We ran rev-vdW-DF2 on the band of the O-H stretch of OH bonded to Ru and Si (one mode per cell) at the reacting site before the step O-Ru(C5H5)* + H2O + H2O → O-Ru(OH)* + CpH + H2O (earlier: RuCp2 binds at O-H and loses Cp as CpH) on α-cristobalite SiO2(101) with a single-silanol density of 4.9 nm⁻² (cell area 1.6 nm²) (remark: not checked against measurements) and found that its IR band intensity per simulation cell (electric field along the surface normal) is 6.4 km/mol.